La2B2O4SeS (space group Cm); r²SCAN; mean distance between the La site and its first-shell neighbors: 2.746 angstrom